Computed values

Compound  Space group  Case  Theory  Energy of substitution [eV]
tetragonal FeMnSi2  P4/mmm  Co_Fe, 1 out of 8  r2SCAN+rVV10  -0.55
magnesium metasilicate post-perovskite  -  Cr_Si, 1 out of 12  HSE06  2.60